First-principles data

[DFT (PBEsol)] Hf5SnN6 [C2/m, #12], (010) in-plane biaxial strain of +1.2%: calculated energy gap = 0.0 eV
[EAM (force field)] hcp Cu: bulk elastic modulus = 130 GPa; vs measured: Cu (Fm-3m): bulk modulus 140 GPa (293 K, soft)
[revTPSS] ScNbO4 [I-4m2, #119]: hole effective mass (harmonic mean over directions) = 2.386 m_0
[r2SCAN+rVV10] HfFe6Ge6 [P6/mmm, #191], magnetic ordering: ferromagnetic (remark: doubtful: it includes the strain energy of another functional's geometry): formation energy = -0.2 eV/atom